DFT results

Sc2FeAg (space group P4/mmm, #123), (1 1 0) face, thickness t = 6.6 Å
functional: HSE06
remark: doubtful
work function Φ: 3.69 eV

Y2GeMoO8 (space group I-4, #82)
functional: r²SCAN50
theoretical widest gap in the density of states around E_F: 7.590 eV
theoretical gap between the highest occupied and lowest unoccupied levels: 7.590 eV

BaGa3Al4 (space group P4/mmm), Ca substituting for Ba, 1 in 4
functional: HSE12
N(E) within ~0.4 eV of E_F: 0.204 states/eV per atom

CaPt2GaSi (space group P4/nmm, #129)
functional: PET-MAD-S 1.6 (machine-learned potential)
ΔE_f: -1.00 eV/atom

MgSbSe2Br (space group C2/m, #12), (1 0 0) face, thickness t = 13.0 Å
functional: HISS+SOC
ionization potential (IP): 6.09 eV

Mg2Zn4In3GaO12 (space group Pm)
functional: PBEsol
mean interatomic distance between indium and its 5 nearest neighbouring atoms: 2.120 Å
mean interatomic distance between gallium and its 5 nearest neighbouring atoms: 2.093 Å

CdSnO3 (space group R3c, #161), (11-20) face, thickness t = 8.3 Å
functional: HISS+SOC
theoretical VBM–CBM gap: 3.08 eV
measured: bulk CdSnO3 (perovskite): band gap 3.0 eV

BaPdSn3, film with its surfaces parallel to the (100) planes, about 10 Å thick, with platinum in place of the outermost palladium
functional: HSE06
remark: doubtful
N(E) within ~0.2 eV of E_F: 0.358 states/eV per atom

V3W (space group Fm-3m, #225), (1 1 0) face, thickness t = 10.6 Å
functional: HISS
work function Φ: 5.03 eV

SrAg2GaGe (space group I4mm), (100) surface, 4.5 Å film
functional: HSE06
work function Φ: 3.58 eV

Ta5Nb3C8 (space group R-3m), Hf substituting for Nb (site 2 of 2), 16.7% Hf
functional: BEEF-vdW
N(E) within ~0.4 eV of E_F: 0.330 states/eV per atom

MgYGe (space group I4/mmm, #139), (0 0 1) face, thickness t = 15.1 Å
functional: HSE06
remark: doubtful: it includes the strain energy of another functional's geometry
surface energy γ: 0.91 J/m²

CdHg3ZnS5 (space group Cm, #8)
functional: HSE06
theoretical widest gap in the density of states around E_F: 0.949 eV
theoretical gap between the highest occupied and lowest unoccupied levels: 0.949 eV

PtAuSn4 (space group P4/mmm, #123), (1 0 1) face, thickness t = 15.2 Å
functional: r2SCAN
mean nearest-neighbor separation: 2.802 Å
distance between the top and bottom atomic planes of the slab: 13.51 Å
closest atom–atom distance: 2.704 Å

LaPdGaAl (space group R3m, #160), point defect Cd_Ga, 1 out of 8
functional: vdW-DF2
N(E) within ~0.4 eV of E_F: 0.739 states/eV per atom

Hf3Mn2Ir (space group P4/mmm, #123)
functional: PET-OMat-S (machine-learned potential)
mean atomic volume: 16.3 Å3/atom

Hf3V2S10 (space group C2/m, #12), isolated sheet, layer number N = 1
functional: r²SCAN+D3(BJ)
ΔE_f: -1.45 eV/atom

Ti2NbCN2 (space group I4/mmm, #139), (0 0 1) face, thickness t = 12.8 Å
functional: PBEsol
theoretical VBM–CBM gap: 0.00 eV

K2MgSnS4 (space group I-42m, #121)
functional: PBEsol
one-third of the trace of the high-frequency dielectric tensor: 4.692
direction-averaged n(0): 2.166
double refraction (n_e − n_o): 0.159

Ti2Co3Ga (space group P-3m1, #164), (10-10) face, thickness t = 7.1 Å
functional: r2SCAN
remark: doubtful
surface energy γ: 2.64 J/m²

Hf4Pt2NiPdGe4 (space group Cm, #8)
functional: HSEsol
remark: doubtful: it includes the strain energy of another functional's geometry
mixing enthalpy with respect to R3m Hf2PtNiGe2 and R3m Hf2PtPdGe2: 1.910 meV atom⁻¹

Ti3TaSn2 (space group P-3m1, #164), neutral point defect Sn_Ta, cell size N_atoms = 54
functional: optB88-vdW
N(E) within ~0.4 eV of E_F: 0.873 states/eV per atom

AgCuNiSn (space group R-3m)
functional: v2-sregTM
N(E) within ~0.4 eV of E_F: 0.420 states/eV per atom

Cd7ZnS8 (space group Imm2, #44), neutral point defect Li_i, pure-element reservoirs, 32-atom supercell
functional: r²SCAN+D4
remark: doubtful: it includes the strain energy of another functional's geometry
formation enthalpy: -0.57 eV

Mg3WPt12 (space group P4/mmm, #123), neutral point defect v_Pt (site 5 of 5), cell size N_atoms = 32
functional: r2SCAN
N(E) within ~0.4 eV of E_F: 0.644 states/eV per atom

Ni8In2Bi (space group P4/mmm), Pt substituting for Ni (site 2 of 3), 1 in 32
functional: r2SCAN
substitutional energy: -0.55 eV

TaV2SnS8 (space group P2/m, #10)
functional: HSE06+D3(BJ)
theoretical VBM–CBM gap: 0.00 eV

Nb2WCrC2 (space group P4mm, #99), (1 1 0) face, thickness t = 11.1 Å
functional: LDA
work function Φ: 4.76 eV

Sc2NO (space group C2/c, #15), (0 0 1) face, thickness t = 11.1 Å
functional: r2SCAN
work function Φ: 1.60 eV

GdNi4Ge (space group Cmmm)
functional: MACE-MPA-0 (machine-learned potential)
mean atomic volume: 14.3 Å3/atom

IrCu, film with its surfaces parallel to the (100) planes, ~11 Å slab cut parallel to {111} of the cubic parent structure, with Pt occupying the outermost Cu sites
functional: r2SCAN
theoretical VBM–CBM gap: 0.00 eV

Cs3Au2I (space group P4/mmm), neutral I vacancy, 24-atom cell
functional: r2SCAN
remark: doubtful
cell spin magnetic moment: 0.259 μB
maximum spin magnetic moment on a single atom: 0.002 μB